Simulation summary

At the r²SCAN level, an O atom (bonded to 2 Ga and 2 Zn; 3.43 Å from the defect) at interstitial H (charge -1; as a hydroxyl; nearest metals Ga at 2.4 Å, Ga at 2.5 Å, Zn at 2.5 Å, Ga at 2.6 Å and In at 2.7 Å) in a-InGaZnO₄ (cooling rate 3 K/ps) (remark: not checked against measurements; a learned potential made the glass; metals trap two of the electrons, and in HSE06 such forms are almost never as stable as charge +1; includes a lasting rearrangement of the glass; without the cell's charged background, about 0.2 eV higher per unit of positive charge; with the core hole its sign may differ) shows an initial-state contribution to the O 1s binding energy shift from the average over O atoms in the defect-free film of 0.04 eV and an initial-state O 1s core-level binding energy shift relative to the same atom in the defect-free structure of -0.11 eV.